Computed values

Li<sub>3</sub>Cr<sub>3</sub>SiO<sub>8</sub> (P2, No. 3) by r2SCAN → maximum atom-resolved spin moment 2.860 Bohr magnetons
fergusonite YNbO4 (C2/c), +2.25% uniaxial strain along [001] by PBEsol (remark: without LO-TO splitting) → highest optical phonon frequency at Γ 788 1/cm [measured: unstrained YNbO4 (M fergusonite (monoclinic), C2/c): highest zone-centre phonon = 815 cm⁻¹ (powder, Raman-active modes only, Raman spectroscopy)]